GGA-PBEsol gives ordered Sc0.5In0.5N (Pmn2_1) a transverse speed of sound in a polycrystal of 2.952 km/s and an elastic Debye temperature of 402.7 K.